PBEsol with a finer k-mesh on r2SCAN+rVV10 geometries gives the Ag/o-Hf0.5Zr0.5O2/Ag stack in short circuit ((001)-oriented Pca2_1 film, (111)-oriented metal) (film thickness 8 cation planes, chemically ordered alloy, face-centered cubic silver strained in-plane to match the film, atomically sharp interfaces, single-domain state, P measured from cubic fluorite) (remark: the same calculation in HSE06 missed its lab check) an electron barrier (interface that the polarization points away from) of 1.65 eV, an electron barrier (interface that the polarization points toward) of 1.80 eV, a hole barrier (interface that the polarization points away from) of 2.39 eV and a hole barrier (interface that the polarization points toward) of 2.24 eV. HSE06 band edges on the r2SCAN+rVV10 line-up gives a short-circuited metal-ferroelectric-metal capacitor of P4mm PbTiO3(001) with RuO2-terminated SrRuO3(001) as the metal (17 cation planes thick, ending in PbO, cubic perovskite SrRuO3 strained to fit the film, abrupt single-domain model, with Sr in place of all the outermost cations at its top interface, polarized toward the top interface) (remark: this method missed its lab check; carriers spilled into the film in r2SCAN+rVV10, so barriers and fields reflect a pinned band edge, not the interface) an electron barrier (interface that the polarization points away from) of 1.66 eV, an electron barrier (interface that the polarization points toward) of 0.18 eV, a hole barrier (interface that the polarization points away from) of 1.18 eV and a hole barrier (interface that the polarization points toward) of 2.66 eV. PBEsol with a finer k-mesh on r2SCAN+rVV10 geometries predicts that a TaN(110)/FE-Hf0.5Zr0.5O2(001) (Pca2_1)/TaN(110) junction at zero bias (short circuit) (8 cation layers, ordered alloy, rock-salt TaN strained to match the film, abrupt interfaces, single domain, polarization referenced to cubic fluorite) (remark: the same calculation in HSE06 missed its lab check) has an electron barrier (interface that the polarization points away from) of 1.43 eV, an electron barrier (interface that the polarization points toward) of 0.83 eV, a hole barrier (interface that the polarization points away from) of 2.59 eV and a hole barrier (interface that the polarization points toward) of 3.20 eV. TASK on r2SCAN+rVV10 geometries gives a wurtzite AlN(0001) capacitor with short-circuited W(110) electrodes (MFM stack with abrupt interfaces, single-domain FE of 10 cation layers, BCC tungsten strained to the FE lattice) (remark: the same calculation in HSE06 missed its lab check) an electron barrier (interface that the polarization points away from) of 2.85 eV, an electron barrier (interface that the polarization points toward) of 3.77 eV, a hole barrier (interface that the polarization points away from) of 3.18 eV and a hole barrier (interface that the polarization points toward) of 2.26 eV. RPBE on r2SCAN+rVV10 geometries predicts that the Mo/o-Hf0.5Zr0.5O2/Mo stack in short circuit ((001)-oriented Pca2_1 film, (110)-oriented metal) (film: 8 cation layers, ordered alloy, single domain, electrodes: BCC Mo strained to film, interfaces: abrupt, polarization reference: cubic fluorite) (remark: the same calculation in HSE06 missed its lab check) has an electron barrier (interface that the polarization points away from) of 1.45 eV, an electron barrier (interface that the polarization points toward) of 1.24 eV, a hole barrier (interface that the polarization points away from) of 2.71 eV and a hole barrier (interface that the polarization points toward) of 2.91 eV. LDA on r2SCAN+rVV10 geometries predicts that a short-circuited metal-ferroelectric-metal capacitor of P4mm BaTiO3(001) with RuO2-terminated SrRuO3(001) as the metal (17 cation planes thick, ending in BaO, cubic perovskite SrRuO3 strained to fit the film, abrupt single-domain model, with Ca in place of all the outermost cations at its top interface, polarized away from the top interface) (remark: the same calculation in HSE06 missed its lab check; sensitive to spin; a band edge is near the Fermi level in r2SCAN+rVV10, so carriers may spill into the film) has an electron barrier (interface that the polarization points away from) of 0.75 eV, an electron barrier (interface that the polarization points toward) of 0.04 eV, a hole barrier (interface that the polarization points away from) of 1.00 eV and a hole barrier (interface that the polarization points toward) of 1.72 eV. PBEsol on r2SCAN+rVV10 geometries predicts that a shorted capacitor of polar (Pca21) Hf0.5Zr0.5O2 (111) between Ru(0001) electrodes (6 cation planes thick, ordered alloy, hcp Ru strained to fit the film, abrupt single-domain model, polarization counted from cubic fluorite, with 1/2 O removed and 1/2 F added for each outermost cation at its top interface, polarized away from the top interface) (remark: the same calculation in HSE06 missed its lab check) has an electron barrier (interface that the polarization points away from) of 1.35 eV, an electron barrier (interface that the polarization points toward) of 1.76 eV, a hole barrier (interface that the polarization points away from) of 2.66 eV and a hole barrier (interface that the polarization points toward) of 2.25 eV. LDA on r2SCAN+rVV10 geometries predicts that a shorted capacitor of wurtzite Al0.67Sc0.33N (0001) between Ir-ended IrAl(001) electrodes (8 cation planes thick, ordered alloy with zigzag chains of the rarer cation, CsCl-type IrAl strained to fit the film, abrupt single-domain model) (remark: the same calculation in HSE06 missed its lab check; the electrode is strained by up to 5.7%) has an electron barrier (interface that the polarization points away from) of 1.38 eV, an electron barrier (interface that the polarization points toward) of 0.98 eV, a hole barrier (interface that the polarization points away from) of 1.26 eV and a hole barrier (interface that the polarization points toward) of 1.67 eV. PBEsol with a finer k-mesh on r2SCAN+rVV10 geometries gives a tetragonal PbTiO3(001) thin film (space group P4mm) with platinum (001) top and bottom electrodes shorted together (17 cation planes thick, ending in TiO2, fcc Pt strained to fit the film, abrupt single-domain model, with Zr in place of all the outermost cations at its top interface, polarized toward the top interface) (remark: the same calculation in HSE06 missed its lab check; a band edge is near the Fermi level in r2SCAN+rVV10, so carriers may spill into the film) an electron barrier (interface that the polarization points away from) of 0.86 eV, an electron barrier (interface that the polarization points toward) of 1.50 eV, a hole barrier (interface that the polarization points away from) of 0.86 eV and a hole barrier (interface that the polarization points toward) of 0.22 eV. PBEsol on r2SCAN+rVV10 geometries predicts that (0001)-oriented wurtzite AlN between short-circuited (110)-oriented RhAl electrodes (8-cation-layer film, RhAl electrodes (CsCl structure) strained to the film's lattice, monodomain, sharp interfaces) (remark: the same calculation in HSE06 missed its lab check; the electrode is strained by up to 6.4%; sensitive to the k-mesh) has an electron barrier (interface that the polarization points away from) of 2.62 eV, an electron barrier (interface that the polarization points toward) of 2.46 eV, a hole barrier (interface that the polarization points away from) of 1.59 eV and a hole barrier (interface that the polarization points toward) of 1.76 eV. PBEsol with a finer k-mesh on r2SCAN+rVV10 geometries gives a metal-ferroelectric-metal stack of (001)-oriented Pca2_1 ZrO2 and Co-terminated CoSi2(001) at zero bias (monodomain ferroelectric 8 cation layers thick, CoSi2 (CaF2 structure) constrained to its in-plane lattice, abrupt interfaces, polarization with respect to Fm-3m fluorite) (remark: the same calculation in HSE06 missed its lab check) an electron barrier (interface that the polarization points away from) of 1.26 eV, an electron barrier (interface that the polarization points toward) of 2.26 eV, a hole barrier (interface that the polarization points away from) of 2.60 eV and a hole barrier (interface that the polarization points toward) of 1.61 eV. r2SCAN+rVV10 predicts that a shorted capacitor of polar (Pca21) Hf0.5Zr0.5O2 (111) between Si-ended CoSi2(111) electrodes (6 cation planes thick, ordered alloy, fluorite-type CoSi2 strained to fit the film, abrupt single-domain model, polarization counted from cubic fluorite) (remark: the same calculation in HSE06 missed its lab check) has an electron barrier (interface that the polarization points away from) of 1.48 eV, an electron barrier (interface that the polarization points toward) of 1.49 eV, a hole barrier (interface that the polarization points away from) of 3.14 eV and a hole barrier (interface that the polarization points toward) of 3.13 eV. PBEsol with a finer k-mesh on r2SCAN+rVV10 geometries gives the short-circuited Rh/o-ZrO2/Rh heterostructure (polar Pca2_1 phase, all layers (111)-oriented) (6 cation monolayers, single-domain state, abrupt contacts to face-centred cubic Rh strained onto the film, P defined relative to centrosymmetric cubic fluorite) (remark: the same calculation in HSE06 missed its lab check) an electron barrier (interface that the polarization points away from) of 1.63 eV, an electron barrier (interface that the polarization points toward) of 1.73 eV, a hole barrier (interface that the polarization points away from) of 2.18 eV and a hole barrier (interface that the polarization points toward) of 2.08 eV. PBEsol on r2SCAN+rVV10 geometries predicts that the short-circuited Pt/o-Hf0.5Zr0.5O2/Pt heterostructure (polar Pca2_1 phase, all layers (111)-oriented) (film thickness 6 cation planes, chemically ordered alloy, face-centered cubic platinum strained in-plane to match the film, atomically sharp interfaces, single-domain state, P measured from cubic fluorite) (remark: the same calculation in HSE06 missed its lab check; an electrode reconstructed) has an electron barrier (interface that the polarization points away from) of 2.09 eV, an electron barrier (interface that the polarization points toward) of 2.10 eV, a hole barrier (interface that the polarization points away from) of 1.92 eV and a hole barrier (interface that the polarization points toward) of 1.91 eV. spin-polarized r2SCAN+rVV10 on geometries relaxed without spin predicts that a RuAl(110)/FE-Hf0.5Zr0.5O2(001) (Pca2_1)/RuAl(110) junction at zero bias (short circuit) (6 cation planes in the ordered alloy film, lattice mismatch taken up by straining the CsCl-type RuAl, sharp-interface monodomain model, polarization relative to the cubic fluorite parent) (remark: the same calculation in HSE06 missed its lab check; the film is so thin that its interfaces distort its middle) has an electron barrier (interface that the polarization points away from) of 1.62 eV, an electron barrier (interface that the polarization points toward) of 1.52 eV, a hole barrier (interface that the polarization points away from) of 2.98 eV and a hole barrier (interface that the polarization points toward) of 3.08 eV. HSE06 band edges on the r2SCAN+rVV10 line-up predicts that a shorted capacitor of wurtzite AlN (0001) between Zr-ended ZrB2(0001) electrodes (8 cation planes thick, AlB2-type ZrB2 strained to fit the film, abrupt single-domain model) (remark: this method missed its lab check) has an electron barrier (interface that the polarization points away from) of 0.79 eV, an electron barrier (interface that the polarization points toward) of 2.93 eV, a hole barrier (interface that the polarization points away from) of 4.94 eV and a hole barrier (interface that the polarization points toward) of 2.80 eV. spin-polarized r2SCAN+rVV10 on geometries relaxed without spin predicts that a shorted ferroelectric capacitor with P4mm BaTiO3(001) meeting the terminal Co plane of CoAl(001) at both interfaces (17-cation-layer film, BaO termination, CsCl-structured CoAl strained to the film lattice, abrupt monodomain model) (remark: the same calculation in HSE06 missed its lab check; sensitive to spin; carriers spilled into the film in r2SCAN+rVV10, so barriers and fields reflect a pinned band edge, not the interface) has an electron barrier (interface that the polarization points away from) of 0.18 eV, an electron barrier (interface that the polarization points toward) of -0.13 eV, a hole barrier (interface that the polarization points away from) of 2.03 eV and a hole barrier (interface that the polarization points toward) of 2.34 eV. HSE06 band edges on the r2SCAN+rVV10 line-up predicts that a wurtzite AlN(0001) capacitor with short-circuited Mo(110) electrodes (MFM stack with abrupt interfaces, single-domain FE of 12 cation layers, BCC molybdenum strained to the FE lattice) (remark: this method missed its lab check) has an electron barrier (interface that the polarization points away from) of 2.37 eV, an electron barrier (interface that the polarization points toward) of 3.02 eV, a hole barrier (interface that the polarization points away from) of 3.31 eV and a hole barrier (interface that the polarization points toward) of 2.66 eV. r2SCAN+rVV10 predicts that the W/o-Hf0.5Zr0.5O2/W stack in short circuit ((001)-oriented Pca2_1 film, (110)-oriented metal) (8 cation monolayers of ordered alloy strained +2% biaxially, misfit taken up by straining the bcc W, atomically abrupt interfaces, no domain walls, polarization referred to the cubic fluorite structure) (remark: the same calculation in HSE06 missed its lab check) has an electron barrier (interface that the polarization points away from) of 1.52 eV, an electron barrier (interface that the polarization points toward) of 1.87 eV, a hole barrier (interface that the polarization points away from) of 3.02 eV and a hole barrier (interface that the polarization points toward) of 2.68 eV. LDA on r2SCAN+rVV10 geometries predicts that a tetragonal KNbO3(001) thin film (space group P4mm) with iridium (001) top and bottom electrodes shorted together (17 cation planes thick, ending in KO, fcc Ir strained to fit the film, abrupt single-domain model) (remark: the same calculation in HSE06 missed its lab check; carriers spilled into the film in r2SCAN+rVV10, so barriers and fields reflect a pinned band edge, not the interface) has an electron barrier (interface that the polarization points away from) of 0.33 eV, an electron barrier (interface that the polarization points toward) of -0.14 eV, a hole barrier (interface that the polarization points away from) of 1.20 eV and a hole barrier (interface that the polarization points toward) of 1.66 eV. r2SCAN+rVV10 gives the Ta/o-ZrO2/Ta stack in short circuit ((001)-oriented Pca2_1 film, (110)-oriented metal) (single-domain ferroelectric 8 cation planes thick, misfit taken up by straining bcc Ta, abrupt interfaces, taking P = 0 for cubic fluorite) (remark: the same calculation in HSE06 missed its lab check) an electron barrier (interface that the polarization points away from) of 1.05 eV, an electron barrier (interface that the polarization points toward) of 1.26 eV, a hole barrier (interface that the polarization points away from) of 3.39 eV and a hole barrier (interface that the polarization points toward) of 3.18 eV. PBEsol on r2SCAN+rVV10 geometries gives a shorted capacitor of wurtzite Al0.67Sc0.33N (0001) between Pt(111) electrodes (8 cation planes thick, ordered alloy with zigzag chains of the rarer cation, fcc Pt strained to fit the film, abrupt single-domain model, with 2/3 N added for each outermost cation at its top interface, polarized toward the top interface) (remark: the same calculation in HSE06 missed its lab check) an electron barrier (interface that the polarization points away from) of 1.49 eV, an electron barrier (interface that the polarization points toward) of 1.87 eV, a hole barrier (interface that the polarization points away from) of 1.32 eV and a hole barrier (interface that the polarization points toward) of 0.94 eV. LDA on r2SCAN+rVV10 geometries predicts that a shorted capacitor of tetragonal (P4mm) BaTiO3 (001) between V(001) electrodes (17 cation planes thick, ending in TiO2, bcc V strained to fit the film, abrupt single-domain model) (remark: the same calculation in HSE06 missed its lab check; the electrode is strained by up to 5.9%; carriers spilled into the film in r2SCAN+rVV10, so barriers and fields reflect a pinned band edge, not the interface) has an electron barrier (interface that the polarization points away from) of -0.01 eV, an electron barrier (interface that the polarization points toward) of -0.22 eV, a hole barrier (interface that the polarization points away from) of 1.78 eV and a hole barrier (interface that the polarization points toward) of 1.99 eV. LDA on r2SCAN+rVV10 geometries predicts that a shorted ferroelectric capacitor with P4mm BaTiO3(001) meeting the terminal Ir plane of IrAl(001) at both interfaces (17-cation-layer film, BaO termination, CsCl-structured IrAl strained to the film lattice, abrupt monodomain model) (remark: the same calculation in HSE06 missed its lab check; the electrode is strained by up to 6.2%; carriers spilled into the film in r2SCAN+rVV10, so barriers and fields reflect a pinned band edge, not the interface) has an electron barrier (interface that the polarization points away from) of -0.31 eV, an electron barrier (interface that the polarization points toward) of 0.45 eV, a hole barrier (interface that the polarization points away from) of 2.10 eV and a hole barrier (interface that the polarization points toward) of 1.34 eV. LDA on r2SCAN+rVV10 geometries predicts that a tetragonal PbTiO3(001) thin film (space group P4mm) with silver (001) top and bottom electrodes shorted together (17 cation planes thick, ending in PbO, fcc Ag strained to fit the film, abrupt single-domain model) (remark: the same calculation in HSE06 missed its lab check; the electrode is strained by up to 5.0%; sensitive to the k-mesh; a band edge is near the Fermi level in r2SCAN+rVV10, so carriers may spill into the film) has an electron barrier (interface that the polarization points away from) of 1.30 eV, an electron barrier (interface that the polarization points toward) of -0.03 eV, a hole barrier (interface that the polarization points away from) of 0.26 eV and a hole barrier (interface that the polarization points toward) of 1.59 eV. RPBE on r2SCAN+rVV10 geometries predicts that a ferroelectric Pca2_1 Hf0.5Zr0.5O2(001) film sandwiched between N-terminated WN(0001) electrodes under short-circuit conditions (8 cation planes in the ordered alloy film, lattice mismatch taken up by straining the NiAs-type WN, sharp-interface monodomain model, polarization relative to the cubic fluorite parent) (remark: the same calculation in HSE06 missed its lab check; the electrode is strained by up to 7.2%; the relaxation didn't fully converge; an electrode reconstructed) has an electron barrier (interface that the polarization points away from) of 1.17 eV, an electron barrier (interface that the polarization points toward) of 2.56 eV, a hole barrier (interface that the polarization points away from) of 3.02 eV and a hole barrier (interface that the polarization points toward) of 1.64 eV. r2SCAN+rVV10 predicts that a wurtzite Al0.75Sc0.25N(0001) capacitor with short-circuited Cr(111) electrodes (8 cation layers thick, ordered alloy with zigzag minority-cation chains, bcc Cr strained to match the film, abrupt interfaces, single domain) (remark: the same calculation in HSE06 missed its lab check; the electrode is strained by up to 7.1%; an electrode reconstructed; sensitive to spin) has an electron barrier (interface that the polarization points away from) of 1.66 eV, an electron barrier (interface that the polarization points toward) of 1.73 eV, a hole barrier (interface that the polarization points away from) of 2.37 eV and a hole barrier (interface that the polarization points toward) of 2.30 eV. r2SCAN+rVV10 gives a shorted capacitor of wurtzite Ga0.67Sc0.33N (0001) between Mo-ended MoN(0001) electrodes (8 cation planes thick, ordered alloy with zigzag chains of the rarer cation, NiAs-type MoN strained to fit the film, single domain) (remark: the same calculation in HSE06 missed its lab check; an interface reacted) an electron barrier (interface that the polarization points away from) of 1.10 eV, an electron barrier (interface that the polarization points toward) of 1.12 eV, a hole barrier (interface that the polarization points away from) of 2.35 eV and a hole barrier (interface that the polarization points toward) of 2.32 eV. spin-polarized r2SCAN+rVV10 on geometries relaxed without spin predicts that a short-circuited RuAl(001)/Al0.67Sc0.33N(0001)/RuAl(001) capacitor with a wurtzite film and Ru-terminated electrodes (thickness 8 cation layers, zigzag-chain ordering of the minority cation, RuAl in the CsCl structure strained to the film's in-plane lattice, single domain, abrupt interfaces) (remark: the same calculation in HSE06 missed its lab check; the electrode is strained by up to 5.5%) has an electron barrier (interface that the polarization points away from) of 1.43 eV, an electron barrier (interface that the polarization points toward) of 0.78 eV, a hole barrier (interface that the polarization points away from) of 1.73 eV and a hole barrier (interface that the polarization points toward) of 2.38 eV. TASK on r2SCAN+rVV10 geometries predicts that a tetragonal PbTiO3(001) thin film (space group P4mm) with palladium (001) top and bottom electrodes shorted together (16 cation planes thick, ending in TiO2 below and PbO above, fcc Pd strained to fit the film, abrupt single-domain model, polarized away from the top interface) (remark: the same calculation in HSE06 missed its lab check; carriers spilled into the film in r2SCAN+rVV10, so barriers and fields reflect a pinned band edge, not the interface) has an electron barrier (interface that the polarization points away from) of 1.68 eV, an electron barrier (interface that the polarization points toward) of 0.06 eV, a hole barrier (interface that the polarization points away from) of 0.77 eV and a hole barrier (interface that the polarization points toward) of 2.39 eV. PBEsol on r2SCAN+rVV10 geometries gives the short-circuited Co/wz-AlN/Co heterostructure with all layers (0001)-oriented (8 cation planes thick, hcp Co strained to fit the film, abrupt single-domain model) (remark: the same calculation in HSE06 missed its lab check; an electrode reconstructed) an electron barrier (interface that the polarization points away from) of 2.44 eV, an electron barrier (interface that the polarization points toward) of 2.53 eV, a hole barrier (interface that the polarization points away from) of 1.78 eV and a hole barrier (interface that the polarization points toward) of 1.69 eV. PBEsol with a finer k-mesh on r2SCAN+rVV10 geometries predicts that a shorted capacitor of tetragonal (P4mm) BaTiO3 (001) between Ni-ended NiAl(001) electrodes (17 cation planes thick, ending in BaO, CsCl-type NiAl strained to fit the film, abrupt single-domain model) (remark: the same calculation in HSE06 missed its lab check) has an electron barrier (interface that the polarization points away from) of 0.53 eV, an electron barrier (interface that the polarization points toward) of 0.34 eV, a hole barrier (interface that the polarization points away from) of 1.29 eV and a hole barrier (interface that the polarization points toward) of 1.48 eV.